Computed values

| compound | symmetry | system | method | binding energy for single-Au insertion [eV] | volume change on inserting one Au atom [Å³] | ΔM_tot of the cell on adding one Au atom [Bohr magnetons] |
|---|---|---|---|---|---|---|
| Cs2K2TeO5 | P42/mnm | interstitial Au | DFT-r2SCAN | -2.33 | 25.5 | 1 |